Computed values

At the r2SCAN level, NaLi2LaP2 (P-3m1) shows a rms displacement along one axis at 298 K (Na) of 0.119 Å, a rms displacement along one axis at 298 K (Li) of 0.127 Å, a rms displacement along one axis at 298 K (La) of 0.083 Å and a rms displacement along one axis at 298 K (P) of 0.086 Å.
At the r2SCAN level, Ru2Al3 (#139) shows a rms displacement along one axis at 298 K (Ru) of 0.056 Å and a rms displacement along one axis at 298 K (Al) of 0.067 Å.
At the r2SCAN level, tetragonal MnFeAs (P4/nmm) shows a rms displacement along one axis at 298 K (Mn) of 0.090 Å, a rms displacement along one axis at 298 K (Fe) of 0.082 Å and a rms displacement along one axis at 298 K (As) of 0.077 Å.
According to r2SCAN, Sr2Re6S11 (#167) has a rms displacement along one axis at 298 K (Sr) of 0.133 Å, a rms displacement along one axis at 298 K (Re) of 0.067 Å and a rms displacement along one axis at 298 K (S) of 0.089 Å.
At the r2SCAN level, PtSiSb (P21/c) shows a rms displacement along one axis at 298 K (Pt) of 0.060 Å, a rms displacement along one axis at 298 K (Si) of 0.071 Å and a rms displacement along one axis at 298 K (Sb) of 0.066 Å.
According to r2SCAN, Cs4Cu3F10 (#5) has a rms displacement along one axis at 298 K (Cs) of 0.141 Å, a rms displacement along one axis at 298 K (Cu) of 0.113 Å and a rms displacement along one axis at 298 K (F) of 0.143 Å.
At the r2SCAN level, Sr2Cu(AsO4)2 (#12) shows a rms displacement along one axis at 298 K (Sr) of 0.101 Å, a rms displacement along one axis at 298 K (Cu) of 0.088 Å, a rms displacement along one axis at 298 K (As) of 0.086 Å and a rms displacement along one axis at 298 K (O) of 0.117 Å.
At the r2SCAN+rVV10 level, Ca3Mg2Cu2Sb4 (#164) shows a rms displacement along one axis at 298 K (Ca) of 0.106 Å, a rms displacement along one axis at 298 K (Mg) of 0.108 Å, a rms displacement along one axis at 298 K (Cu) of 0.123 Å and a rms displacement along one axis at 298 K (Sb) of 0.095 Å.
According to r2SCAN, rubidium hexafluorozirconate (#164) has a rms displacement along one axis at 298 K (Rb) of 0.142 Å, a rms displacement along one axis at 298 K (Zr) of 0.111 Å and a rms displacement along one axis at 298 K (F) of 0.171 Å.
According to r2SCAN+rVV10, Si2Te3 (P-31m) has a rms displacement along one axis at 298 K (Si) of 0.122 Å and a rms displacement along one axis at 298 K (Te) of 0.118 Å.
According to r2SCAN, ZrCuSn2 (#129) has a rms displacement along one axis at 298 K (Zr) of 0.078 Å, a rms displacement along one axis at 298 K (Cu) of 0.122 Å and a rms displacement along one axis at 298 K (Sn) of 0.093 Å.
According to r2SCAN+U, double perovskite Ca2FeOsO6 (P21/c) has a rms displacement along one axis at 298 K (Ca) of 0.081 Å, a rms displacement along one axis at 298 K (Fe) of 0.066 Å, a rms displacement along one axis at 298 K (Os) of 0.051 Å and a rms displacement along one axis at 298 K (O) of 0.079 Å.
According to r2SCAN, antiperovskite Ce3AlC has a rms displacement along one axis at 298 K (Ce) of 0.101 Å, a rms displacement along one axis at 298 K (Al) of 0.108 Å and a rms displacement along one axis at 298 K (C) of 0.100 Å.
According to r2SCAN+rVV10, BaCa5Te6 (#12) has a rms displacement along one axis at 298 K (Ba) of 0.105 Å, a rms displacement along one axis at 298 K (Ca) of 0.114 Å and a rms displacement along one axis at 298 K (Te) of 0.105 Å.
According to r2SCAN, ullmannite-type PdSbS has a rms displacement along one axis at 298 K (Pd) of 0.084 Å, a rms displacement along one axis at 298 K (Sb) of 0.084 Å and a rms displacement along one axis at 298 K (S) of 0.091 Å.
According to r2SCAN+U, iron uranate (#29) has a rms displacement along one axis at 298 K (Fe) of 0.079 Å, a rms displacement along one axis at 298 K (U) of 0.060 Å and a rms displacement along one axis at 298 K (O) of 0.090 Å.
According to r2SCAN, SrAcAl3O7 (Cmm2) has a rms displacement along one axis at 298 K (Sr) of 0.083 Å, a rms displacement along one axis at 298 K (Al) of 0.067 Å, a rms displacement along one axis at 298 K (Ac) of 0.072 Å and a rms displacement along one axis at 298 K (O) of 0.087 Å.
At the r2SCAN+rVV10 level, Cu2MgSiTe4 (#121) shows a rms displacement along one axis at 298 K (Cu) of 0.135 Å, a rms displacement along one axis at 298 K (Mg) of 0.132 Å, a rms displacement along one axis at 298 K (Si) of 0.102 Å and a rms displacement along one axis at 298 K (Te) of 0.109 Å.
According to r2SCAN, Sr2ThH8 (#71) has a rms displacement along one axis at 298 K (Sr) of 0.091 Å, a rms displacement along one axis at 298 K (Th) of 0.069 Å and a rms displacement along one axis at 298 K (H) of 0.157 Å.
According to r2SCAN, Mn2VSe4 (#12) has a rms displacement along one axis at 298 K (Mn) of 0.102 Å, a rms displacement along one axis at 298 K (V) of 0.096 Å and a rms displacement along one axis at 298 K (Se) of 0.096 Å.
At the r2SCAN level, Y211 (#62) shows a rms displacement along one axis at 298 K (Ba) of 0.085 Å, a rms displacement along one axis at 298 K (Y) of 0.062 Å, a rms displacement along one axis at 298 K (Cu) of 0.068 Å and a rms displacement along one axis at 298 K (O) of 0.083 Å.
At the r2SCAN level, L12 TmAl3 shows a rms displacement along one axis at 298 K (Tm) of 0.062 Å and a rms displacement along one axis at 298 K (Al) of 0.084 Å.
At the r2SCAN level, LaNiSn2 (#63) shows a rms displacement along one axis at 298 K (La) of 0.090 Å, a rms displacement along one axis at 298 K (Ni) of 0.094 Å and a rms displacement along one axis at 298 K (Sn) of 0.092 Å.
According to r2SCAN+U, La2FeCrO6 (#14) has a rms displacement along one axis at 298 K (La) of 0.071 Å, a rms displacement along one axis at 298 K (Fe) of 0.062 Å, a rms displacement along one axis at 298 K (Cr) of 0.055 Å and a rms displacement along one axis at 298 K (O) of 0.081 Å.